Calculated properties

the transition state of the gas-phase silylation TaF5 + Si2H6 → Ta(SiH3)F4 + SiH3F, singlet path / ωB97X-D3(BJ) / magnitude of the imaginary frequency 254 cm-1 / Ta-H distance (additional bond between the two reactants) 2.14 Å / Ta-H Mayer bond order (additional bond between the two reactants) 0.24 / Ta-Si distance (additional bond between the two reactants) 3.18 Å / Ta-Si Mayer bond order (additional bond between the two reactants) 0.14 / total Hirshfeld charge on the first reactant's atoms -0.16 e